DFT results

PBE+U run on Rb2AgMnF6 (Fm-3m) finished: volume = 16.7 Å³/atom
GGA-PBE run on TaWS4, freestanding sheet, on the lattice of TaWSe4 finished: mean distance to the nearest neighbour = 2.464 Å, height between the outermost atoms = 3.056 Å, mean distance from the S site to its 3 nearest neighbours = 2.481 Å
SevenNet-0 (machine-learned potential) run on ScBi2AlO6 (R3) finished: elastic constant C44 = 44.71 GPa, Poisson's ratio (Hill average) = 0.288, longitudinal speed of sound in a polycrystal = 4.700 km/s, transverse speed of sound in a polycrystal = 2.563 km/s, elastic Debye temperature = 365.2 K
GGA-PBEsol run on SnO, freestanding sheet, +2.4% uniaxial strain in its plane, at right angles to a shortest lattice vector, other dimensions held finished: mean distance to the nearest neighbour = 2.230 Å, height between the outermost atoms = 2.321 Å, shortest distance from O to its first shell of neighbours = 2.230 Å, longest distance from O to its first shell of neighbours = 2.244 Å